DFT results

HfO4Ti (No. 11) by PBEsol -> static dielectric constant 10; vs measured: HfO4Ti (Pbcn): static permittivity 33.3 (ceramic, quenched (high) form)
CdNaP (No. 186), point defect Li_Cd, 1 of 8 replaced by PW91 (remark: doubtful: it includes the strain energy of another functional's geometry) -> substitution energy 0.0 eV
Ag2AsPbSr2(11-20) slab (No. 187), thickness t = 4.7 Å by PBE -> density of states within about 0.2 eV of the Fermi level 1.000 states/eV per atom
GeSiW(0001) slab (No. 153), thickness t = 8.9 Å by PBEsol -> surface energy 1.8 J/m²
C3Hf2N2NbTi2 (No. 44) by LDA (remark: doubtful: it includes the strain energy of another functional's geometry) -> formation energy -1.5 eV per atom
N2NbZr (No. 187), neutral point defect Va_Nb, 36-atom host supercell by PBE -> density of states within about 0.4 eV of the Fermi level 0.377 states/eV per atom
Hf2CN (C2) by revTPSS -> density of states within about 0.4 eV of the Fermi level 0.216 states/eV per atom
N2TiZr(110) slab (No. 123), thickness t = 6.7 Å by PBE -> surface energy 1.2 J/m²